interstitial O atom close to the interface between SiO2 and 4H-SiC(1-100), 1.8 Å into the 4H-SiC from interface 2, bonded to 1 C + 1 Si at charge +2, bonded to 3 Si at charge -2 by DFT (r2SCAN) (remark: one site in one model; shallow levels aren't counted; includes a wider rearrangement of the stack; the defect moves or rebonds away from this site) → thermodynamically stable charge state over the entire 4H-SiC band gap 0.00 e